According to MACE-MPA-0 (machine-learned potential), IrCuAl (space group P3m1) has a frequency of the lowest Γ-point optical mode (negative values denote imaginary frequencies) of 86.83 cm-1.

At the r2SCAN+rVV10 level, ZrSnS4 (space group P2/m) shows a frequency of the lowest Γ-point optical mode (negative values denote imaginary frequencies) of 44.96 cm-1.

At the CHGNet 0.3.0 (machine-learned potential) level, TaV3O8 (space group Cmmm) shows a frequency of the lowest Γ-point optical mode (negative values denote imaginary frequencies) of -98.87 cm-1.

According to PBE, ScTaO4 (space group Cmmm) has a frequency of the lowest Γ-point optical mode (negative values denote imaginary frequencies) of -42.94 cm-1 and a relative permittivity ε_r (electronic contribution, averaged over directions) of 5.281.

At the GFN1-xTB (tight binding) level, SiGe (space group P63mc) (-1.5% biaxial strain in the (0001) plane) shows a frequency of the lowest Γ-point optical mode (negative values denote imaginary frequencies) of 45.23 cm-1.

According to SevenNet-l3i5+D3(BJ) (machine-learned potential), In3ScO6 (space group R3) has a frequency of the lowest Γ-point optical mode (negative values denote imaginary frequencies) of 129.1 cm-1.

According to PBE+D3(BJ), MgH4ZnO4 (space group P2/m) (+2.4% biaxial strain parallel to (100), zero out-of-plane strain) has a frequency of the lowest Γ-point optical mode (negative values denote imaginary frequencies) of 140.5 cm-1, a relative permittivity ε_r (electronic contribution, averaged over directions) of 2.985 and a static refractive index n(0) averaged over directions of 1.728.

According to PBEsol, LiFeP (space group P4/nmm) has a frequency of the lowest Γ-point optical mode (negative values denote imaginary frequencies) of 248.6 cm-1.

At the SevenNet-0 (machine-learned potential) level, Cu5Pb2O6 (space group P-31m) shows a frequency of the lowest Γ-point optical mode (negative values denote imaginary frequencies) of 43.52 cm-1.

At the rVV10 level, Pb2SSe (space group P4/nmm) (under +0.75% shear between [100] and [001]) shows a frequency of the lowest Γ-point optical mode (negative values denote imaginary frequencies) of 16.04 cm-1.

According to PET-OMAD-S+D3(BJ) (machine-learned potential), BaPbSn2O6 (space group Amm2) has a frequency of the lowest Γ-point optical mode (negative values denote imaginary frequencies) of -35.41 cm-1.

At the PET-OMat-S+D3(BJ) (machine-learned potential) level, NaNdS2 (space group R-3m) shows a frequency of the lowest Γ-point optical mode (negative values denote imaginary frequencies) of 121.6 cm-1.

According to MACE-MPA-0 (machine-learned potential), CoAgCu3 (space group Imm2) has a frequency of the lowest Γ-point optical mode (negative values denote imaginary frequencies) of 82.57 cm-1.

At the MACE-MPA-0 (machine-learned potential) level, 1H-CaAlSi shows a frequency of the lowest Γ-point optical mode (negative values denote imaginary frequencies) of 82.13 cm-1.

At the PBEsol level, Ga2TeS (space group R-3m) shows a frequency of the lowest Γ-point optical mode (negative values denote imaginary frequencies) of 86.00 cm-1.

According to revPBE+D3(BJ), SiS2 (space group P21/c) (+0.5% biaxial strain in the (100) plane) has a frequency of the lowest Γ-point optical mode (negative values denote imaginary frequencies) of 92.49 cm-1.

According to PET-OMat-S (machine-learned potential), GeSi6C7 (space group R3m) has a frequency of the lowest Γ-point optical mode (negative values denote imaginary frequencies) of 104.5 cm-1.

According to PET-OMat-S (machine-learned potential), Ga3AlAs4 (space group Amm2) (at 6 GPa) has a frequency of the lowest Γ-point optical mode (negative values denote imaginary frequencies) of 45.01 cm-1.

At the LDA level, PbBr2 (space group R-3m) shows a frequency of the lowest Γ-point optical mode (negative values denote imaginary frequencies) of 73.42 cm-1.

At the PET-OMAD-S (machine-learned potential) level, Hg5SeTe4 (space group R3m) shows a frequency of the lowest Γ-point optical mode (negative values denote imaginary frequencies) of 12.16 cm-1.

According to PBE, Cu2AuAl (space group Fm-3m) (at 7.5 GPa) has a frequency of the lowest Γ-point optical mode (negative values denote imaginary frequencies) of 163.3 cm-1.

At the LDA level, SiGe7 (space group P-43m) ((111) plane strained biaxially by +0.8%) shows a frequency of the lowest Γ-point optical mode (negative values denote imaginary frequencies) of 79.27 cm-1.

According to PBE+D3(BJ), SrHgPBr (space group Pmm2) (under uniaxial strain of +2% in the [010] direction, other dimensions fixed) has a frequency of the lowest Γ-point optical mode (negative values denote imaginary frequencies) of 38.76 cm-1.

At the PBEsol level, Ti3C2Ge MAX phase shows a frequency of the lowest Γ-point optical mode (negative values denote imaginary frequencies) of 85.89 cm-1.

According to PBEsol, BaSc2TiO6 (space group Imm2) has a frequency of the lowest Γ-point optical mode (negative values denote imaginary frequencies) of 125.1 cm-1, a relative permittivity ε_r (electronic contribution, averaged over directions) of 5.109 and a static refractive index n(0) averaged over directions of 2.260.

According to PET-OMat-S (machine-learned potential), AgO (space group P4_2/mmc) ((001) plane strained biaxially by -0.75%) has a frequency of the lowest Γ-point optical mode (negative values denote imaginary frequencies) of 106.8 cm-1.

At the PBE level, WC-type NbN (space group P-6m2) shows a frequency of the lowest Γ-point optical mode (negative values denote imaginary frequencies) of 510.0 cm-1.

At the r2SCAN level, BaAlGe (space group P-6m2) shows a frequency of the lowest Γ-point optical mode (negative values denote imaginary frequencies) of 51.49 cm-1.

According to PBEsol, A15 Mo3Os (space group Pm-3n) (+1.2% biaxial strain in the (001) plane) has a frequency of the lowest Γ-point optical mode (negative values denote imaginary frequencies) of 87.33 cm-1.

According to PBE, wurtzite ZnS (space group P6_3mc) ((0001) plane strained biaxially by -1%) has a frequency of the lowest Γ-point optical mode (negative values denote imaginary frequencies) of 68.70 cm-1 and a relative permittivity ε_r (electronic contribution, averaged over directions) of 5.846. Measurements on unstrained ZnS (phase not stated) find an electronic permittivity of 5.105.

At the SevenNet-l3i5 (machine-learned potential) level, MgZnGe2O6 (space group R3) shows a frequency of the lowest Γ-point optical mode (negative values denote imaginary frequencies) of 122.4 cm-1.

According to MACE-MPA-0 (machine-learned potential), Hf2IrNi (space group P4/mmm) has a frequency of the lowest Γ-point optical mode (negative values denote imaginary frequencies) of 46.12 cm-1.